polar orthorhombic (Pca21) Hf0.5Zr0.5O2 with Gd on 6.25% of the cation sites, Sc on 6.25% of the cation sites and compensating vacancies on 3.12% of the O sites, stress-free, one quasi-random Hf14Zr14Gd2Sc2O62 cell, uniform polarization reversal with oxygen crossing the cation planes, through Pbcm; r2SCAN+rVV10 (remark: the polar phase is strongly distorted); average relative displacement of anions and cations on polarization reversal: 0.798 Å; effective charge per anion over the polarisation reversal path: -1.99 e
freestanding ZrO₂ membrane with (001) faces and 6 cation layers, derived from the monoclinic P21/c polymorph, uncovered surfaces; r2SCAN+rVV10 (remark: not checked against measurements); diagonal component of the surface stress tensor along the 5.13 Å cell edge (tension positive): 2.81 N/m; surface stress τ transverse to the 5.13 Å unit-cell edge (τ > 0 tensile): 4.39 N/m; unsigned shear surface stress along the cell's 5.13 Å side: 5.26 N/m
CCHC* → CHC* + C* on O/Rh(111) (O precoverage = 13.9 nm⁻²), cell cross-section 1.01 nm^2; r2SCAN+rVV10//rev-vdW-DF2 (remark: the same calculation in rev-vdW-DF2 missed its lab check on clean surfaces' barriers; the surface itself rearranges; the layer rearranges into a higher form than its reference, and a lower one may exist; an adsorbed state may be short-lived; the saddle has no imaginary mode on a rigid slab; the barrier may be too low, as DFT didn't follow the whole path; the slab's lower magnetic state isn't used); intrinsic activation energy of the surface step, from the adsorbed reactant: 2.46 eV
ordered Ga₀.₁₂₅Al₀.₈₇₅N (Cm, #8), Feᵢ defect, ordered phase of the alloy, optimal growth conditions for incorporation, Fe chemical potential -0.09 eV relative to its elemental reference; r2SCAN with HSE06 band edges (remark: a lower state may be missing; the defect may not keep this charge in a larger cell; an unsure finite-size correction; not checked against measurements); defect formation energy at the valence band maximum (q = +4): 1.12 eV
aqueous cleavage of the Si-N bond of SiCl(OH)2-NHSiH3 (a cluster model of nitride with leftover Cl) by water, associative pathway in pure water, 3 extra explicit H2O; PBE0-D3(BJ)/SMD//B3LYP-D4 (remark: this method missed its lab check; the change with temperature is unreliable; ωB97M-V's Si-N barriers are far below those from measured etch rates); log10 of the reaction rate per bond in 1/s from the Eyring equation for pure water at 80 °C: 3.4; log10 of the reaction rate per bond in 1/s from the Eyring equation for pure water at 160 °C: 3.4
amorphous Al₂O₃ with 7.2 OH/nm², reaction O-[C6H15Si]* + MoCl5 → O-MoCl4* + [C6H15Si]Cl at a full inhibitor layer of butyl(dimethylamino)dimethylsilane (bound by SiMe2(nBu)(NMe2) + H* → SiC6H15* + C2H7N; 2.7 per nm²), simulation cell cross-section 1.11 nm²; r2SCAN+rVV10 (remark: an unconfirmed saddle; one patch of a glass that a learned potential made; the slab has a lower form); atoms-in-molecules (AIM) charge of the reacting O atom at the transition state: -1.32 e; atoms-in-molecules (AIM) charge of the reacting Si atom at the transition state: 2.86 e; atoms-in-molecules (AIM) charge of the reacting Mo atom at the transition state: 2.21 e; atoms-in-molecules (AIM) charge of the reacting Cl atom at the transition state: -0.58 e
WCl6 adsorbed on bare Si(100), with buckled dimers (p(2×2)), coverage 0.85 per nm², intact; r2SCAN+rVV10 (remark: this method missed its lab check; partly dissociated, with a bond stretched by over 18%; at best metastable, as a reacted form is lower in r2SCAN+rVV10); energy of adsorption, negative when adsorption is favorable: -3.40 eV
the reactant complex of the gas-phase oxidative addition W(CO)5 + SiH2Cl2 → WH(SiHCl2)(CO)5, singlet; ωB97X-D3(BJ); r(Si–H) of the scissile bond: 1.47 Å; Mayer bond order of the reaction's scissile Si–H bond: 0.95; W-Si bond distance (bond that forms during the reaction): 3.70 Å; MBO(W–Si) for the bond formed during the reaction: 0.00; W-H bond distance (bond that forms during the reaction): 3.75 Å; MBO(W–H) for the bond formed during the reaction: 0.00